Computed values

WC predicts that rhombohedral CsInC₂S₆ [R-3] has a mean electron effective mass of 0.66 m_e.
DFT (PBEsol) gives triclinic CaB₂SiS₆ [P1] a mean electron effective mass of 0.45 m_e.
WC gives rhombohedral Cd₄ZnSeTe₄ [R3m] a mean electron effective mass of 0.06 m_e.
r2SCAN+D3(BJ)-ATM predicts that monoclinic aluminum gallium vanadium oxide (AlGaV₂O₈) [C2/m] (remark: doubtful) has a mean electron effective mass of 5.26 m_e.
DFT (PBEsol) gives Ga3BP3Sb [Amm2] (remark: doubtful) a mean electron effective mass of 0.26 m_e.
r2SCAN+D3(BJ)-ATM predicts that orthorhombic Y₄Se₃O₄ [Amm2] has a mean electron effective mass of 0.16 m_e.
LMBJ predicts that trigonal LuGeTe₃ [P-31m] has a mean electron effective mass of 0.40 m_e.
HSE06 hybrid DFT gives monoclinic GdYO₂F₂ [C2/m] (remark: doubtful) a mean electron effective mass of 1.25 m_e.
r2SCAN+D3(BJ)-ATM gives monoclinic ordered HfS₁.₅Se₀.₅ [C2/m] (remark: doubtful) a mean electron effective mass of 0.48 m_e.
MN15-L gives orthorhombic GaAlBP₃ [Imm2] a mean electron effective mass of 0.36 m_e.
r2SCAN meta-GGA predicts that cubic sodium strontium osmium oxide (Na₂SrOsO₆) [Fm-3m] has a mean electron effective mass of 0.81 m_e.
DFT (PBEsol) predicts that triclinic aluminum indium gold oxide (AlIn₂AuO₆) [P-1] has a mean electron effective mass of 0.26 m_e.
r2SCAN meta-GGA gives monoclinic gadolinium copper silver oxide (Gd₃CuAg₂O₆) [C2/m] a mean electron effective mass of 0.60 m_e.
DFT (PBEsol) predicts that trigonal Ba₃S₂Se [P-3m1] has a mean electron effective mass of 0.42 m_e.
mBEEF gives monoclinic Pb₃S₂BrCl [Cm] a mean electron effective mass of 0.37 m_e.
r2SCAN meta-GGA gives KMg4P3 [P4/mmm] a mean electron effective mass of 0.41 m_e.
DFT-LDA predicts that monoclinic SnSi₃Ge₂N₈ [Pm] has a mean electron effective mass of 0.40 m_e.
AK13 gives orthorhombic barium gallium oxide (BaGa₂O₄) [Ama2] a mean electron effective mass of 0.51 m_e.
rev-vdW-DF2 predicts that tetragonal LiBrF₄ [I-4] has a mean electron effective mass of 2.75 m_e.
DFT (PBEsol) predicts that cubic rubidium sodium sulfide (RbNaS) [F-43m] has a mean electron effective mass of 0.31 m_e.
TASK gives monoclinic VNO [P2₁/c] a mean electron effective mass of 2.06 m_e.
DFT (PBEsol) gives tetragonal beryllium cadmium sulfide (BeCd₄S₅) [I-4m2] a mean electron effective mass of 0.16 m_e.
DFT (PBEsol) gives tetragonal B₄NPAs₂ [P-4m2] (remark: doubtful: the gap is so narrow that the bands may be inverted) a mean electron effective mass of 0.29 m_e.
r2SCAN meta-GGA predicts that BaPbCl4 [P4/mmm] has a mean electron effective mass of 0.46 m_e.
r2SCAN+D4 gives trigonal strontium arsenide (Sr₃As₂) [P-3m1] a mean electron effective mass of 0.43 m_e.
DFT (PBEsol) predicts that trigonal ordered AlAs₀.₅Sb₀.₅ [P3m1] has a mean electron effective mass of 0.10 m_e.
HLE17 predicts that tetragonal magnesium copper nitride (MgCuN) [P4₂/mmc] has a mean electron effective mass of 0.24 m_e.
AM05+U gives MgZn3Se3Te [Pmm2] a mean electron effective mass of 0.13 m_e.
DFT (PBEsol) gives monoclinic potassium magnesium zirconium sulfide (K₂MgZrS₄) [P2/m] a mean electron effective mass of 0.55 m_e.
r2SCAN meta-GGA gives KAlSiO4 [I-4] a mean electron effective mass of 0.51 m_e.
r2SCAN+rVV10 predicts that rhombohedral LiNi₂IO₆ [R3] has a mean electron effective mass of 0.60 m_e.
DFT (PBEsol) gives rhombohedral Rb₃MoO₃F₃ [R3] a mean electron effective mass of 2.66 m_e.